{"compound": "lanthanum(III) phosphate", "space_group": "Cmcm, orthorhombic", "method": "r²SCAN", "electron density of states mass [m_e]": 26, "effective density of conduction states at 300 K [per cm³]": 3.3e+21, "distance to the next conduction band [eV]": 0.00, "hole mass [m_e]": 3.4, "hole density of states mass [m_e]": 5.2, "effective density of valence states at 300 K [per cm³]": 2.9e+20}
{"compound": "LiY2IrO6", "space_group": "P21/c, monoclinic", "method": "r²SCAN", "electron density of states mass [m_e]": 4.9, "effective density of conduction states at 300 K [per cm³]": 2.7e+20, "distance to the next conduction band of its spin [eV]": 0.00, "hole mass [m_e]": 8.0, "hole density of states mass [m_e]": 9.7, "effective density of valence states at 300 K [per cm³]": 7.6e+20}
{"compound": "C13H19NO4S", "space_group": "P21, monoclinic", "method": "r2SCAN+rVV10", "electron density of states mass [m_e]": 14, "effective density of conduction states at 300 K [per cm³]": 1.3e+21, "distance to the next conduction band [eV]": 0.00, "hole mass [m_e]": 15, "hole density of states mass [m_e]": 9.4, "effective density of valence states at 300 K [per cm³]": 7.2e+20}
{"compound": "C13H18ClNO2S", "space_group": "P-1, triclinic", "method": "r2SCAN+rVV10", "electron density of states mass [m_e]": 9.5, "effective density of conduction states at 300 K [per cm³]": 7.4e+20, "distance to the next conduction band [eV]": 0.02, "hole mass [m_e]": 12, "hole density of states mass [m_e]": 9.1, "effective density of valence states at 300 K [per cm³]": 6.9e+20}
{"compound": "Rb2SrCuCl5", "space_group": "Cmc21, orthorhombic", "method": "r2SCAN+rVV10", "electron density of states mass [m_e]": 0.46, "effective density of conduction states at 300 K [per cm³]": 7.8e+18, "distance to the next conduction band [eV]": 0.50, "hole mass [m_e]": 4.3, "hole density of states mass [m_e]": 5.6, "effective density of valence states at 300 K [per cm³]": 3.3e+20}
{"compound": "Na3Mg2NpSe6", "space_group": "C2/m, monoclinic", "method": "r²SCAN", "electron density of states mass [m_e]": 6.2, "effective density of conduction states at 300 K [per cm³]": 3.8e+20, "distance to the next conduction band of its spin [eV]": 0.00, "hole mass [m_e]": 5.9, "hole density of states mass [m_e]": 6.7, "effective density of valence states at 300 K [per cm³]": 4.4e+20}
{"compound": "Li6CuB4O10", "space_group": "P-1", "method": "r²SCAN", "electron density of states mass [m_e]": 15, "effective density of conduction states at 300 K [per cm³]": 1.4e+21, "distance to the next conduction band of its spin [eV]": 2.61, "distance to the conduction bottom of the other spin [eV]": 2.59, "hole mass [m_e]": 11, "hole density of states mass [m_e]": 8.3}
{"compound": "CsAgPuTe3", "space_group": "Cmcm", "method": "r2SCAN+rVV10", "electron density of states mass [m_e]": 11, "effective density of conduction states at 300 K [per cm³]": 9.4e+20, "distance to the next conduction band of its spin [eV]": 0.00, "hole mass [m_e]": 1.7, "hole density of states mass [m_e]": 4.0, "effective density of valence states at 300 K [per cm³]": 2e+20}
{"compound": "BaNi3(CO3)4", "space_group": "R32, rhombohedral", "method": "r2SCAN+U", "electron density of states mass [m_e]": 5.8, "effective density of conduction states at 300 K [per cm³]": 3.5e+20, "distance to the next conduction band of its spin [eV]": 0.15, "hole mass [m_e]": 3.2, "hole density of states mass [m_e]": 3.1, "effective density of valence states at 300 K [per cm³]": 1.4e+20}
{"compound": "Cs3VCl6·4H2O", "space_group": "Immm", "method": "r2SCAN+U", "electron density of states mass [m_e]": 8.5, "effective density of conduction states at 300 K [per cm³]": 6.2e+20, "distance to the next conduction band of its spin [eV]": 1.66, "distance to the conduction bottom of the other spin [eV]": 1.26, "hole mass [m_e]": 18, "hole density of states mass [m_e]": 12}
{"compound": "Bi2MnBr8", "space_group": "C2/m, monoclinic", "method": "r2SCAN+U+rVV10", "electron density of states mass [m_e]": 0.50, "effective density of conduction states at 300 K [per cm³]": 8.8e+18, "distance to the next conduction band of its spin [eV]": 0.22, "distance to the conduction bottom of the other spin [eV]": 0.05, "hole mass [m_e]": 2.1, "hole density of states mass [m_e]": 2.6}
{"compound": "NaSr2DyF8", "space_group": "I-4m2, tetragonal", "method": "r²SCAN", "electron density of states mass [m_e]": 0.54, "effective density of conduction states at 300 K [per cm³]": 1e+19, "distance to the next conduction band [eV]": 0.84, "hole mass [m_e]": 3.8, "hole density of states mass [m_e]": 4.2, "effective density of valence states at 300 K [per cm³]": 2.2e+20}
{"compound": "platinum(II) sulfate", "space_group": "P42/m, tetragonal", "method": "r²SCAN", "electron density of states mass [m_e]": 9.1, "effective density of conduction states at 300 K [per cm³]": 6.9e+20, "distance to the next conduction band [eV]": 0.00, "hole mass [m_e]": 3.2, "hole density of states mass [m_e]": 5.5, "effective density of valence states at 300 K [per cm³]": 3.2e+20}
{"compound": "glycine silver nitrate", "space_group": "P21, monoclinic", "method": "r2SCAN+rVV10", "electron density of states mass [m_e]": 2.4, "effective density of conduction states at 300 K [per cm³]": 9.4e+19, "distance to the next conduction band [eV]": 0.00, "hole mass [m_e]": 3.2, "hole density of states mass [m_e]": 6.0, "effective density of valence states at 300 K [per cm³]": 3.7e+20}
{"compound": "C20H17O2P", "space_group": "Cc", "method": "r2SCAN+rVV10", "electron density of states mass [m_e]": 6.3, "effective density of conduction states at 300 K [per cm³]": 3.9e+20, "distance to the next conduction band [eV]": 0.30, "hole density of states mass [m_e]": 24, "effective density of valence states at 300 K [per cm³]": 2.9e+21, "distance to the next valence band [eV]": 0.00}
{"compound": "bismuth copper oxysulfide", "space_group": "P4/nmm, tetragonal", "method": "r²SCAN", "electron density of states mass [m_e]": 0.42, "effective density of conduction states at 300 K [per cm³]": 6.9e+18, "distance to the next conduction band [eV]": 0.12, "hole mass [m_e]": 1.1, "hole density of states mass [m_e]": 3.7, "effective density of valence states at 300 K [per cm³]": 1.8e+20}
{"compound": "BaCdSb", "space_group": "C2/m, monoclinic", "method": "r2SCAN+rVV10", "electron density of states mass [m_e]": 0.47, "effective density of conduction states at 300 K [per cm³]": 8.1e+18, "distance to the next conduction band [eV]": 0.71, "hole mass [m_e]": 0.68, "hole density of states mass [m_e]": 1.4, "effective density of valence states at 300 K [per cm³]": 4e+19}
{"compound": "CsSrNdBr6", "space_group": "P-31c", "method": "r2SCAN+rVV10", "electron density of states mass [m_e]": 14, "effective density of conduction states at 300 K [per cm³]": 1.3e+21, "distance to the next conduction band [eV]": 0.00, "hole mass [m_e]": 4.7, "hole density of states mass [m_e]": 11, "effective density of valence states at 300 K [per cm³]": 9.7e+20}
{"compound": "SrPbMn2Cl8", "space_group": "I-4m2", "method": "r2SCAN+U+rVV10", "electron density of states mass [m_e]": 1.5, "effective density of conduction states at 300 K [per cm³]": 4.5e+19, "distance to the next conduction band of its spin [eV]": 0.21, "distance to the conduction bottom of the other spin [eV]": 0.01, "hole mass [m_e]": 1.1, "hole density of states mass [m_e]": 2.2}
{"compound": "Na8As2Po", "space_group": "Immm, orthorhombic", "method": "r2SCAN+rVV10", "electron density of states mass [m_e]": 0.10, "effective density of conduction states at 300 K [per cm³]": 8.3e+17, "distance to the next conduction band [eV]": 1.85, "hole mass [m_e]": 0.81, "hole density of states mass [m_e]": 1.7, "effective density of valence states at 300 K [per cm³]": 5.5e+19}
{"compound": "PH4At", "space_group": "P4/nmm, tetragonal", "method": "r2SCAN+rVV10", "electron density of states mass [m_e]": 1.0, "effective density of conduction states at 300 K [per cm³]": 2.5e+19, "distance to the next conduction band [eV]": 0.00, "hole mass [m_e]": 1.5, "hole density of states mass [m_e]": 2.7, "effective density of valence states at 300 K [per cm³]": 1.1e+20}
{"compound": "LaMg3Bi3", "space_group": "R-3, rhombohedral", "method": "r2SCAN+rVV10", "electron density of states mass [m_e]": 3.3, "effective density of conduction states at 300 K [per cm³]": 1.5e+20, "distance to the next conduction band [eV]": 0.08, "hole mass [m_e]": 0.43, "hole density of states mass [m_e]": 0.94, "effective density of valence states at 300 K [per cm³]": 2.3e+19}
{"compound": "RbAgMnCl6", "space_group": "C2, monoclinic", "method": "r2SCAN+U+rVV10", "electron density of states mass [m_e]": 9.5, "effective density of conduction states at 300 K [per cm³]": 7.3e+20, "distance to the next conduction band of its spin [eV]": 0.00, "hole mass [m_e]": 33, "hole density of states mass [m_e]": 13, "effective density of valence states at 300 K [per cm³]": 1.2e+21}
{"compound": "RbKUS4", "space_group": "Cmcm, orthorhombic", "method": "r2SCAN+rVV10", "electron density of states mass [m_e]": 6.2, "effective density of conduction states at 300 K [per cm³]": 3.9e+20, "distance to the next conduction band [eV]": 0.00, "hole mass [m_e]": 1.1, "hole density of states mass [m_e]": 1.5, "effective density of valence states at 300 K [per cm³]": 4.8e+19}
{"compound": "RbGeON", "space_group": "Pca21, orthorhombic", "method": "r²SCAN", "electron density of states mass [m_e]": 0.35, "effective density of conduction states at 300 K [per cm³]": 5.1e+18, "distance to the next conduction band [eV]": 1.96, "hole mass [m_e]": 3.8, "hole density of states mass [m_e]": 5.5, "effective density of valence states at 300 K [per cm³]": 3.2e+20}
{"compound": "K3AgGe4", "space_group": "Pmmn, orthorhombic", "method": "r²SCAN", "electron density of states mass [m_e]": 0.92, "effective density of conduction states at 300 K [per cm³]": 2.2e+19, "distance to the next conduction band [eV]": 0.00, "hole mass [m_e]": 0.42, "hole density of states mass [m_e]": 1.8, "effective density of valence states at 300 K [per cm³]": 6.1e+19}
{"compound": "CrWF6", "space_group": "R-3, rhombohedral", "method": "r2SCAN+U", "electron density of states mass [m_e]": 7.0, "effective density of conduction states at 300 K [per cm³]": 4.6e+20, "distance to the next conduction band of its spin [eV]": 0.00, "distance to the conduction bottom of the other spin [eV]": 0.90, "hole mass [m_e]": 7.6, "hole density of states mass [m_e]": 6.4}
{"compound": "CaPaCl6", "space_group": "R-3, rhombohedral", "method": "r2SCAN+rVV10", "electron density of states mass [m_e]": 6.4, "effective density of conduction states at 300 K [per cm³]": 4.1e+20, "distance to the next conduction band of its spin [eV]": 0.00, "distance to the conduction bottom of the other spin [eV]": 0.42, "hole density of states mass [m_e]": 26, "effective density of valence states at 300 K [per cm³]": 3.4e+21}
{"compound": "antiperovskite Mg3AsN", "space_group": "Pm-3m", "method": "r²SCAN", "electron density of states mass [m_e]": 0.77, "effective density of conduction states at 300 K [per cm³]": 1.7e+19, "distance to the next conduction band [eV]": 0.00, "hole mass [m_e]": 0.60, "hole density of states mass [m_e]": 1.3, "effective density of valence states at 300 K [per cm³]": 3.6e+19}
{"compound": "Na2LiIrO4", "space_group": "P2/m, monoclinic", "method": "r²SCAN", "electron density of states mass [m_e]": 6.5, "effective density of conduction states at 300 K [per cm³]": 4.2e+20, "distance to the next conduction band of its spin [eV]": 0.08, "hole mass [m_e]": 2.7, "hole density of states mass [m_e]": 2.4, "effective density of valence states at 300 K [per cm³]": 9.3e+19}
{"compound": "C19H19FeN", "space_group": "P21, monoclinic", "method": "r2SCAN+rVV10", "electron density of states mass [m_e]": 5.9, "effective density of conduction states at 300 K [per cm³]": 3.6e+20, "distance to the next conduction band [eV]": 0.01, "hole density of states mass [m_e]": 14, "effective density of valence states at 300 K [per cm³]": 1.4e+21, "distance to the next valence band [eV]": 0.00}
{"compound": "C27H41NO8S", "space_group": "P1, triclinic", "method": "r2SCAN+rVV10", "electron density of states mass [m_e]": 7.6, "effective density of conduction states at 300 K [per cm³]": 5.2e+20, "distance to the next conduction band [eV]": 0.35, "hole density of states mass [m_e]": 16, "effective density of valence states at 300 K [per cm³]": 1.6e+21, "distance to the next valence band [eV]": 0.18}